Calculated properties

1. tetragonal ordered Ge₀.₅Sn₀.₅O (P4/nmm, no. 129): mBJ theoretical electronic band gap 1.21 eV
2. monoclinic Au₂FeO₄Sc (C2/m, no. 12), +0.5% biaxial strain in the (001) plane: r²SCAN length of lattice vector a 5.510 Å, cell length b 3.159 Å, c-axis lattice parameter 12.18 Å, ρ 8.754 g/cm^3, mean nearest-neighbour (NN) spacing 2.055 Å, shortest Fe–X distance (X in the first shell) 2.065 Å
3. monoclinic GeN₂OSi (P2₁, no. 4), +0.75% biaxial strain in the (100) plane: GGA-PBEsol (remark: doubtful: it includes the strain energy of another functional's geometry) energy relative to the unstrained structure 1.904 meV per atom
4. tetragonal InKO₆Sn₂ (P4/mmm, no. 123): PBE+D3(BJ) (remark: doubtful) density of states N(E) averaged over approximately E_F ± 0.2 eV 0.055 states/eV per atom
5. orthorhombic Fe₃Ni₈Pt (Pmmm, no. 47): EAM (force field) VRH shear modulus G 65.45 GPa, Young's modulus (Voigt–Reuss–Hill average) 173.9 GPa, Poisson's ratio (Hill) 0.329, polycrystalline longitudinal sound velocity 5.001 km s⁻¹, transverse wave speed c_T in a polycrystalline solid 2.527 km s⁻¹, elastic-constant Debye temperature T_D 376.6 K
6. monoclinic HfO₈Ti₂W (Pm, no. 6), -1.5% uniaxial strain along [100]: r²SCAN length of lattice vector a 4.651 Å, cell length b 3.023 Å, c-axis lattice parameter 9.526 Å, ρ 7.266 g/cm^3, mean nearest-neighbour (NN) spacing 1.966 Å, shortest W–X distance (X in the first shell) 1.889 Å
7. Bi2AlFeO6 (R3), on the lattice of Bi2RuFeO6: GGA-PBE largest local spin magnetic moment μ_spin 3.947 μB
8. tetragonal Ga₈Lu₂Pd (P4/mmm, no. 123): r²SCAN average volume per atom 17.9 Å3/atom
9. Ti2NF2Cl (Pmmm): SevenNet-0 (machine-learned potential) average volume per atom 13.7 Å3/atom
10. Ba4PdO6 (R-3c): GGA-PBE theoretical electronic band gap 1.25 eV
11. monoclinic C₃GeO₈ (C2, no. 5), +2% uniaxial strain along [100]: CHGNet 0.3.0+D3(BJ) (machine-learned potential) average volume per atom 9.0 Å3/atom
12. beta-Ga₂O₃ (C2/m, no. 12), +1% biaxial strain in the (001) plane: GFN1-xTB (tight binding) energy relative to the unstrained structure 1.757 meV per atom, mean biaxial stress (tension positive) 2.456 GPa
13. rhombohedral F₂HNa (R3̄m, no. 166), -2.4% uniaxial strain along [0001]: HSE06@PBE theoretical E_g^dir 9.010 eV
14. cubic ordered InSe₀.₇₅S₀.₂₅ (Pm3̄m, no. 221), +1.5% uniaxial strain along [111]: PET-OMat-S (machine-learned potential) energy relative to the unstrained structure 0.777 meV per atom, σ (uniaxial, tension positive) 0.677 GPa
15. monoclinic AgCdF₆Mn (C2/c, no. 15): PBE+U average volume per atom 14.8 Å3/atom
16. GaAl3N4 (Pm), +1.5% biaxial strain in the (001) plane: GGA-PBEsol total (electronic + ionic) dielectric constant 9.3
17. monoclinic ordered Cd₀.₆Hg₀.₄S₀.₄Te₀.₆ (Cm, no. 8), +1.5% biaxial strain in the (001) plane: LDA energy relative to the unstrained structure 1.959 meV per atom, mean biaxial stress (tension positive) 0.708 GPa
18. cubic HfO₃Pb (Pm3̄m, no. 221), on the lattice of PbTiO3: GGA-PBEsol m_h* (harmonic average over directions) 0.381 m₀
19. cubic O₆Pb₂SnTi (Fm3̄m, no. 225): GGA-PBE average volume per atom 13.2 Å3/atom
20. MoNbS₄, atomically thin sheet: GGA-PBEsol mean nearest-neighbour (NN) spacing 2.409 Å, thickness t measured between outermost atomic centres 3.115 Å, length of lattice vector a 3.233 Å, cell length b 5.609 Å, ⟨d⟩ from the Nb site to its 6 NNs 2.442 Å
21. Ru (Fm-3m): LDA Fermi-level density of states 1.024 states/eV per atom, mean Fermi speed 7.082 10⁵ m/s, VRH shear modulus G 215.4 GPa, Young's modulus (Voigt–Reuss–Hill average) 539.3 GPa, elastic stiffness constant C11 551.9 GPa, elastic stiffness constant C12 267.4 GPa; vs measured: Ru (P63/mmc): Young's modulus 430 GPa; Ru (hcp, P63/mmc): shear modulus 173 GPa
22. Tl2InCrF6 (Fm-3m): PBE+U average volume per atom 18.7 Å3/atom
23. trigonal CoCu₃Sn₄ (P3m1, no. 156), on the lattice of CoCu3In4: GGA-PBE magnetic moment 0.14 μB/atom
24. NbOBrI, sheet, +0.75% biaxial strain in its plane: GGA-PBEsol theoretical electronic band gap 0.74 eV